When TaPd2Se4 [No. 227] is calculated with r2SCAN+rVV10, the mass per unit volume is 7.80 g/cm^3, the signed distance to the hull of all other phases (positive above) is 293 meV/atom, the cohesive energy (E_coh) is 4.37 eV/atom and the D(E_F) is 0.46 per eV per atom.

We ran DFT-r2SCAN on SrCaMoTe4 [P-1] and found that its mass per unit volume is 5.36 g/cm^3, its signed distance to the hull of all other phases (positive above) is 73 meV/atom, its cohesive energy (E_coh) is 3.85 eV/atom and its D(E_F) is 0.11 per eV per atom.

When ThZrNbSb [No. 11] is calculated with DFT-r2SCAN, the mass per unit volume is 8.92 g/cm^3, the cohesive energy (E_coh) is 5.62 eV/atom and the D(E_F) is 0.853 per eV per atom.

We ran DFT-r2SCAN on ZnHfN2 [No. 122] (nonmagnetic calculation) and found that its mass per unit volume is 8.40 g/cm^3 and its cohesive energy (E_coh) is 5.44 eV/atom.

When MoMnSb2 [No. 176] is calculated with r2SCAN+rVV10, the mass per unit volume is 6.33 g/cm^3, the signed distance to the hull of all other phases (positive above) is 178 meV/atom, the cohesive energy (E_coh) is 3.71 eV/atom and the D(E_F) is 0.19 per eV per atom.

We ran r2SCAN+rVV10 on Fe2Ga2Te5 [No. 2] and found that its mass per unit volume is 5.71 g/cm^3, its signed distance to the hull of all other phases (positive above) is 61 meV/atom, its cohesive energy (E_coh) is 3.36 eV/atom and its D(E_F) is 0.32 per eV per atom.

We ran r2SCAN+rVV10 on Ru3Bi5 [No. 11] and found that its mass per unit volume is 9.88 g/cm^3, its signed distance to the hull of all other phases (positive above) is 204 meV/atom, its cohesive energy (E_coh) is 3.90 eV/atom and its D(E_F) is 0.50 per eV per atom.

We ran DFT-r2SCAN on MgIr2Zn5 [No. 123] and found that its mass per unit volume is 10.98 g/cm^3, its cohesive energy (E_coh) is 3.21 eV/atom and its D(E_F) is 0.323 per eV per atom.

When TlRuO4 [No. 3] is calculated with DFT-r2SCAN, the mass per unit volume is 7.99 g/cm^3, the signed distance to the hull of all other phases (positive above) is 26 meV/atom, the cohesive energy (E_coh) is 4.22 eV/atom and the D(E_F) is 0.04 per eV per atom.

We ran DFT-r2SCAN on Ba3Sb2P4 [P21/c] and found that its mass per unit volume is 4.69 g/cm^3, its signed distance to the hull of all other phases (positive above) is 70 meV/atom and its cohesive energy (E_coh) is 3.65 eV/atom.

When Cu4MgO3 [P21/m] is calculated with DFT-r2SCAN, the mass per unit volume is 6.53 g/cm^3, the signed distance to the hull of all other phases (positive above) is 56 meV/atom, the cohesive energy (E_coh) is 4.30 eV/atom and the D(E_F) is 0.08 per eV per atom.

We ran DFT-r2SCAN on Ni2CoS6 [P-3] and found that its mass per unit volume is 4.55 g/cm^3, its signed distance to the hull of all other phases (positive above) is 7 meV/atom, its cohesive energy (E_coh) is 3.96 eV/atom and its D(E_F) is 0.12 per eV per atom.